Calculated properties

Calculations on the 15 non-hydroxyl O atoms (those within 4 Å of the defect) at an O vacancy holding two H (charge +2; as one H on metal and a hydroxyl; the missing O was bonded to 1 In, 1 Ga and 1 Zn; nearest metals Ga at 1.8 Å, In at 2.4 Å, Zn at 2.5 Å, Zn at 3.0 Å and Ga at 3.6 Å) in InGaZnO4 with an amorphous structure with r2SCAN (remark: not checked against measurements; a learned potential made the glass; without the cell's charged background, about 0.2 eV higher per unit of positive charge) yield a mean initial-state O 1s binding-energy shift (relative to the same atoms without the defect) of 0.12 eV.